Within PBEsol on HSE06 geometries, interstitial O (charge -2; 4.4 Å into the amorphous InGaZnO4 from the interface; nearest its centre are O at 0.0 Å, Ga at 1.9 Å and Ga at 1.9 Å) in a stack of a-SiO2-coated a-InGaZnO4 (remark: atoms' shifts narrowly missed their lab check; one small model of the interface; atoms move off their sites) is found to have a defect-induced chemical shift of the oxygen 1s binding energy (initial state, one atom, highest value among 3 environments at 3.4 Å from the defect centre) of -0.22 eV and a defect-induced initial-state ΔE_B(Zn 2p) for one atom at a distance of 3.5 Å from the defect center of -0.30 eV.
The V_{Ga}-S_{O} complex in monoclinic gallium oxide (on the Ga site with 4 O neighbours at a mean 1.84 Å and the O site with 3 Ga neighbours at a mean 1.87 Å, net spin 0 μB at charge +3 and 1 μB at charge +2) was studied in DFT (r2SCAN) (remark: it has rearranged away from the named sites; the same atoms are lower as another defect; one charge is never the lowest (negative U); one vibration describes it poorly; the host also self-traps holes; such values missed their lab check), where its emission FWHM at 0 K for hole capture in charge state +2 equals 0.49 eV.